Computed values

1. Au6Zn5Ga (Cmmm): DFT-r2SCAN principal component of the electric field gradient at the gallium site -0.70 ×10²¹ V/m², Ga quadrupolar asymmetry parameter ηQ 0.36, unsigned quadrupole coupling constant (QCC) of Ga 2.91 MHz, highest Ga NQR frequency 1.49 MHz
2. Sr₄Al₆CrO₁₆ (strontium aluminum chromium oxide) (I4̄m2, no. 119): r2SCAN shifted to the HSE06 gap E_onset (direct absorption, α = 1/μm) 4.56 eV, calculated absorption edge offset above Eg 0.49 eV, E_onset (direct absorption, α = 10/μm) 4.73 eV, direct optical absorption coefficient α at λ = 589 nm 0.00 per μm, ideal PCE at 0.5 μm absorber thickness (direct transitions only) 0.0 %
3. C₂₁H₁₄N₂OS (P1̄, no. 2): r2SCAN + SOC SOC-induced valence-band spin splitting 0.00 meV, linear spin-splitting coefficient for holes 0.00 eV Å, conduction-band spin splitting Δc 0.00 meV, CB spin-splitting coefficient α 0.00 eV Å
4. intermetallic YPd₂Sn₄ (Pnma, no. 62): DFT-r2SCAN unscreened plasma frequency 2.70 eV, RMS Fermi velocity 4.14 ×10⁵ m/s, product of electrical resistivity ρ and carrier mean free path λ 30.3 ×10⁻¹⁶ Ω m², smallest principal plasma frequency 2.29 eV, largest principal plasma frequency 3.22 eV, resistivity × MFP along the best axis 21.7 ×10⁻¹⁶ Ω m²
5. ScCoC₂ (scandium cobalt carbide) (P4/nmm, no. 129): DFT-r2SCAN Re εr at 633 nm wavelength -0.86, imaginary part of the dielectric constant at a wavelength of 633 nm 19
6. CsUNb₂O₈ (cesium uranium niobium oxide) (P3̄m1, no. 164): r2SCAN+U magnetic moment 0.08 Bohr magnetons per atom
7. Pt₂Bi₂Te (platinum bismuth telluride) (P2₁/m, no. 11): r2SCAN+rVV10 ΔHf -0.23 eV per atom
8. C14H13AgF6N5P (P-1): r2SCAN + SOC SOC-induced valence-band spin splitting 0.00 meV, linear spin-splitting coefficient for holes 0.00 eV Å, conduction-band spin splitting Δc 0.00 meV, CB spin-splitting coefficient α 0.00 eV Å
9. Cu₃InTiS₄ (copper indium titanium sulfide) (P2₁/m, no. 11): DFT-r2SCAN volume per atom 20.9 Å3/atom
10. intermetallic Ir₈Pd (I4/mmm, no. 139): DFT-r2SCAN (remark: metallic, and in good metals electrons carry most of the heat) B/G 1.73, speed of longitudinal sound waves 5.41 km/s, transverse speed of sound 3.09 km/s, average speed of sound 3.43 km/s, ΘD 421 K, minimum lattice contribution to the thermal conductivity 1.1 W m⁻¹ K⁻¹
11. C17H11MnN5S2 (C2/c): r2SCAN+rVV10 ΔE to next VB (same spin) 0.00 eV, splitting between the highest spin-up and highest spin-down valence states 1.14 eV
12. intermetallic ScRh₈ (I4/mmm, no. 139): DFT-r2SCAN mean Bader charge on scandium atoms 1.59 e, mean Bader charge on rhodium atoms -0.20 e
13. intermetallic Zr₃Cu₂Al₇ (R3̄m, no. 166): DFT-r2SCAN ΔHf -0.49 eV per atom
14. BaCoP (barium cobalt phosphide) (Cmce, no. 64): DFT-r2SCAN DOS at EF 0.34 per eV per atom
15. NiPdSi (P-62m): DFT-r2SCAN DOS at EF 0.23 per eV per atom
16. intermetallic Ta₂CrPt₉ (P4/mmm, no. 123): DFT-r2SCAN magnetic polarization J 0.26 T, spin polarisation P(EF) 51 %